Crystal & System & Theory & Remark & Change in the ferromagnetic slab's spin moment on coating [μB per molecule] \\
\hline
adsorbate-free Co(0001) surface & ordered monolayer of the phosphonic acid C7H9O3P (R-PO(OH)2 → RPO3H* + ½ H2, R = benzyl), areal density 4.76 nm⁻², 2-molecule supercell & r²SCAN+rVV10 on rev-vdW-DF2 geometries & not checked against measurements; uncertain by about 0.2 μB & 0.2 \\
adsorbate-free Ni(111) surface & ordered monolayer of the phosphonic acid C11H23O3P (R-PO(OH)2 → RPO3H* + ½ H2, R = undec-10-enyl), areal density 3.21 nm⁻², 1-molecule supercell & BEEF-vdW on rev-vdW-DF2 geometries & not checked against measurements; uncertain by about 0.2 μB & 0.3 \\